Within HSE06 ΔSCF on r2SCAN+rVV10 geometries, a Cl atom (bonded to In of the surface) of reacted HCl (split into Cl (on In) and H (on As)) on clean In0.5Ga0.5As(110) (coverage = 0.69/nm2) (remark: its lab check passed, but had no case like this; the alloy is an ordered stand-in; other products may be lower) is found to have an EB(Cl 2p3/2) (adsorbate-free surface E_vac = 0, calibrated to one experimental line) of 202.30 eV. Within r2SCAN ΔSCF on r2SCAN+rVV10 geometries, a Cl atom (in Cl4Ta; bonded to Ta, and to Zn of the surface; one of 2 alike) of reacted TaCl5 (split into Cl4Ta (on F, O and Zn) and Cl (on Zn)) on wurtzite ZnO(10-10) face after fluorination to 11.9 F atoms per nm² (coverage = 0.75/nm2) (remark: its lab check passed, but had no case like this; the surface is metastable, as it has a lower form; other products may be lower) is found to have an EB(Cl 2p3/2) (adsorbate-free surface E_vac = 0, calibrated to one experimental line) of 206.05 eV. Within HSE06 ΔSCF on r2SCAN+rVV10 geometries, a Cl atom (bonded to Cl, and to Al of the surface) of intact adsorbed Cl2 on amorphous Al2O3 with 7.2 F atoms/nm² (coverage = 0.90/nm2) (remark: its lab check passed, but had no case like this; one small patch, and a learned potential made the glass; the surface is metastable, as it has a lower form; less sure, as electrons probably drifted into a level that the hole pulls down) is found to have an EB(Cl 2p3/2) (adsorbate-free surface E_vac = 0, calibrated to one experimental line) of 207.99 eV. A Cl atom (bonded to Mo) of intact adsorbed MoCl5 on clean Rh(111) surface (coverage = 1.01/nm2) was studied in RPBE ΔSCF on r2SCAN+rVV10 geometries (remark: its lab check passed, but had no case like this; includes a rearrangement of the slab; a charge-transfer final state, so the main line may lie higher), where its EB(Cl 2p3/2) (EF = 0, calibrated to one experimental line) equals 197.41 eV.